Formula	Space group	Theory	Mass per unit volume [g/cm^3]	Average distance from each atom to its closest neighbor [Å]	a [Å]	Unit cell dimension b [Å]	Cell length c [Å]	Cu–neighbour distance averaged over the 4 closest atoms [Å]
Au2CuAgIn4Te8	Amm2	DFT-r2SCAN	6.491	2.717	9.024	9.040	12.83	2.596